Computed values

ZrCuIn₅ (P4/mmm, no. 123) by HSE03 → density of electronic states g(E) within roughly 0.2 eV on either side of the Fermi level 0.446 states/eV per atom
Ba₂ScO₃F (P4/nmm, no. 129) by DFT (r2SCAN) → ρ 5.479 g/cc, average nearest-neighbour interatomic distance 2.289 angstrom, cell length a 4.137 angstrom, lattice constant c 13.69 angstrom, average nearest-neighbor distance at the 5-coordinate Sc site 2.071 angstrom